First-principles data

PBEsol run on CaCuCl4, ultrathin sheet finished: net moment = 0.2 μB per atom
PBE+U run on double perovskite barium nickel tungstate finished: net moment = 0.0 μB per atom
PBEsol run on Fe4Co5Ni in P4/mmm, No. 123, [100] axis strained uniaxially by -1.5% finished: net moment = 2.0 μB per atom
PBEsol run on double perovskite strontium copper tellurate, (001) biaxial strain, ε = +2.4% finished: net moment = 0.1 μB per atom
SCAN run on TiMoCo4 in F-43m, No. 216 finished: net moment = 1.1 μB per atom
PBE run on wüstite (iron(II) oxide), rock-salt (B1) input geometry finished: net moment = 2.0 μB per atom
PBEsol run on Ta2NbMoCo8 in P3m1, No. 156, [0001] axis strained uniaxially by +0.8% finished: net moment = 0.4 μB per atom
PBE run on IrMn in P4/mmm, No. 123, [110] axis strained uniaxially by +3% (remark: doubtful) finished: net moment = 0.6 μB per atom